Calculated properties

Ti2GeSi3 (space group C2), (100) surface, 8.4 Å film / DFT (PBEsol) / mean distance to the nearest neighbour 2.536 Å / distance between the film's outermost nuclei 6.460 Å / shortest distance between two atoms 2.492 Å
InS (space group P6₃/mmc), atomically thin sheet, 2 layers thick / hybrid DFT (HSE06) / computed band gap 2.30 eV; vs measured: bulk InS (β, orthorhombic, Pnnm): band gap = 2.07 eV (indirect)
KNiS2 (space group C2/c) / DFT (PBEsol) / density of states within about 0.2 eV of the Fermi level 0.646 states/eV per atom
(001)-oriented CoCu₃ surface (space group C2/c), 3.5 Å thick film / MEAM (force field) / surface energy 1.46 J/m2
(110)-oriented γ-CuBr surface (space group F4̄3m), 10.1 Å thick film / DFT (r2SCAN) / computed smallest direct gap 1.400 eV; vs measured: bulk CuBr (cubic, F-43m): band gap = 2.94 eV (300 K, direct)
Mg₃Zn₂CdTe₆ (space group P31m) / DFT (r2SCAN) / mean electron effective mass 0.14 m_e
(110)-oriented tetragonal AgInS₂ surface, 4.2 Å thick film / DFT (LDA) / surface energy 0.49 J/m2
K₂ReI₄Cl₂ (space group I4/mmm) / AM05 (remark: doubtful: it includes the strain energy of another functional's geometry) / energy of mixing from K2ReI6 and K2ReCl6 in the Fm-3m structure 9.827 meV/atom
(112̄0)-oriented CuZnS₂ surface (space group P3m1), 7.5 Å thick film / DFT (r2SCAN) / density of states within about 0.2 eV of the Fermi level 0.449 states/eV per atom
Sr₂Pd₄BiAsP₂ (space group Amm2) / DFT (PBEsol) / density 7.921 g/cm³ / mean distance to the nearest neighbour 2.629 Å / lattice constant a 6.309 Å / lattice constant b 6.253 Å / lattice constant c 10.06 Å / mean distance from As to its 5 nearest neighbours 2.531 Å
(001)-oriented Co₂GeSi surface (space group P2₁), 9.0 Å thick film / DFT (PBEsol) / work function 4.62 eV
AlNO4 (space group I-4) / SevenNet-l3i5 (machine-learned potential) / volume 11.5 Å³/atom